LaRuMnSi2 (C2) was studied in HSE06, where its average DOS within approximately ±0.4 eV of the Fermi level equals 0.376 states/eV per atom, its electron spin polarization in an energy window around E_F equals -1.55 % and its maximum site-projected spin moment equals 4.012 μ_B. Ca2CuWO6 (C2/m) was studied in SevenNet-l3i5 (machine-learned potential), where its compression modulus equals 97 GPa. Within AM05, Ti2Al3Co3 (R-3m) (remark: doubtful: it includes the strain energy of another functional's geometry) is found to have a formation energy per atom of -0.35 eV atom⁻¹. beta-NbPt3 (at 15 GPa) was studied in PBEsol, where its average DOS within approximately ±0.4 eV of the Fermi level equals 0.499 states/eV per atom. Within r2SCAN, Na2LaReN4 (I-4) is found to have a formation energy per atom of -0.75 eV atom⁻¹. Within PBEsol, Ba2Zn2AsSbF2 (P4mm) is found to have a lowest optical phonon frequency at Γ (imaginary shown as negative) of 48.89 cm-1. NpRh2Ge2 (I4/mmm) (+4.5% uniaxial strain along [001], other dimensions held) was studied in BEEF-vdW (remark: doubtful: the cell isn't fully relaxed), where its average DOS within approximately ±0.2 eV of the Fermi level equals 1.662 states/eV per atom, its electron spin polarization in an energy window around E_F equals 72.32 %, its maximum site-projected spin moment equals 4.042 μ_B, its total energy per atom referenced to zero strain equals 22.23 meV atom⁻¹ and its uniaxial stress (tension positive) equals 7.747 GPa. Cs2NaCoC6N6 (Fm-3m) (+3.6% biaxial strain in the (001) plane, other dimensions held) was studied in WC, where its calculated energy band gap equals 4.19 eV.